Q: What does DFT (PBEsol) give for the (010) facet of Y₇Pd₂S₂ (space group Imm2, no. 44) (film 22.3 angstroms in thickness)?
A: The E_vac − EF is 3.75 eV.

Q: What does DFT (PBEsol) give for the (110) facet of MgYNiCu (space group F-43m, no. 216) (film 9.2 angstroms in thickness)?
A: The E_vac − EF is 3.14 eV.

Task: estimate the MGGAC result for the (10-11) facet of Ca₄Au₂Ge (space group R-3m, no. 166) (film 8.6 angstroms in thickness).
Answer: E_vac − EF 2.67 eV

Q: What does WC give for the (100) facet of LaCuNiGe₂ (space group I-4m2, no. 119) (film 4.2 angstroms in thickness)?
A: The E_vac − EF is 3.57 eV.

Task: estimate the HSE06 hybrid DFT result for the (001) facet of Y₂Nb₂C₃ (space group C2/m, no. 12) (film 10.9 angstroms in thickness).
Answer: E_vac − EF 3.69 eV

Task: estimate the DFT (PBEsol) result for a thin film exposing the (11-20) face of KBaBi (ca. 12 Å thick, outermost potassium exchanged for gold).
Answer: E_vac − EF 3.10 eV

Q: What does SCAN+rVV10 give for the (311) facet of Ra₂Sn (space group Fm-3m, no. 225) (film 10.2 angstroms in thickness)?
A: The E_vac − EF is 2.43 eV.

Q: What does r²SCAN+SOC give for the (100) surface of BaZn2Sb2 (space group P4/nmm) (5.0 Å film)?
A: The E_vac − EF is 3.94 eV.